Computed values

Within TASK, interstitially incorporated C close to where the SiO2 film meets the 4H-SiC(11-20) substrate (in amorphous SiO2, 2.2 Å from interface 1, coordinated by 1 O and 1 Si in charge state +2 and by 1 O and 2 Si in charge state -2) (remark: one site in one model; includes a wider rearrangement of the stack; the same calculation in HSE06 missed its lab check) is found to have a spacing of the (q/q−1) and (q+1/q) charge transition levels, U_eff = ε(q/q−1) − ε(q+1/q), at q = 0 of 3.48 eV.